Computed values

Co (P63/mmc), (0001) cleavage through a layer of substitutional Sb on Co sites, Sb coverage 4.78 atoms nm⁻² or 1 per 4 primitive 1×1 cells, no net cell charge, cleavage through a 1.98 Å interlayer gap
functional: GGA-PBEsol
maximum local magnetic moment at a rigid opening of 2.2 Å: 1.78 Bohr magnetons
largest site magnetic moment with the two halves moved rigidly far apart: 1.78 Bohr magnetons

Rh (Fm-3m), freestanding 2.2-nm-thick (111)-oriented thin film, number of atomic layers N = 10
functional: PBEsol on rescaled r2SCAN geometries
remark: functionals differ widely on its moments
maximum atomic magnetic moment: 0.00 Bohr magnetons